DFT-PBE gives the (100) face of ordered CoGe0.5Si0.5 in P2_1 (17.9 Å thick) (remark: doubtful: it includes the strain energy of another functional's geometry) a surface energy σ of 1.37 J m⁻².